Calculated properties

## face-centered cubic Au(100)/orthorhombic Sr₂Ta₂O₇(010) contact, fit 2
r²SCAN+rVV10 with HSE06 band edges results
remark: this method failed a lab check: a barrier's change between two metals on one substrate
n-SBH: 1.23 eV
p-SBH: 3.12 eV

## Fm-3m Ag(111) on R-3c Ba3W2O9(11-23)
r²SCAN+rVV10 results
remark: this method failed a lab check: work of separation
work of interfacial separation: 0.463 J/m²